We ran rev-vdW-DF2 with HSE06 band edges on substitutional B on the Si site (BSi) in sinoite (Si2ON2) (chemical potentials referenced to the elemental phases) (remark: not checked against measurements) and found that its formation energy for EF in the middle of the band gap is 1.09 eV and its favored charge state for the Fermi level at the gap center is -1 e.
When interstitial W (W_i) in zinc-blende CdS [No. 216] (chemical potentials referenced to the elemental phases) is calculated with HSE06 (remark: a lower state may be missing; a hybrid suits this metal reservoir poorly; not checked against measurements), the formation energy for EF in the middle of the band gap is 4.17 eV, the favored charge state for the Fermi level at the gap center is 2 e, the E_form at the VBM (q = +4) is 0.14 eV, the E_form at the VBM (q = +2) is 2.06 eV and the E_form at the VBM (q = +1) is 3.73 eV.
When substitutional Hf on the Si site (HfSi) in 3C-SiC (chemical potentials referenced to the elemental phases) is calculated with rev-vdW-DF2 with HSE06 band edges (remark: not checked against measurements), the formation energy for EF in the middle of the band gap is 2.01 eV and the favored charge state for the Fermi level at the gap center is 0.00 e.
When substitutional B on the W site (BW) in tungstenite (WS2) [No. 194] (chemical potentials referenced to the elemental phases) is calculated with HSE06 (remark: a hybrid suits this metal reservoir poorly; not checked against measurements), the formation energy for EF in the middle of the band gap is 5.20 eV, the favored charge state for the Fermi level at the gap center is -1 e, the E_form at the VBM (q = 0) is 5.65 eV, the E_form at the VBM (q = -1) is 5.99 eV and the E_form at the VBM (q = -2) is 7.12 eV.